First-principles data

Task: estimate the HSE06 result for Ta2Nb2Ir5 in Immm (remark: doubtful: the cells may differ in a second way, such as a distortion that only some of them made, so their differences needn't come from the stated change).
Answer: DOS within ~0.4 eV of EF 0.358 states/eV per atom and mixing energy relative to Ta₄Ir₅ and Nb₄Ir₅ in the I4/mmm structure -11.62 meV atom⁻¹

Q: What does HSEsol give for a neutral Mo antisite on the Ta site in TaNbMoP₃ in Amm2 (30-atom cell)?
A: The DOS within ~0.4 eV of EF is 0.269 states/eV per atom.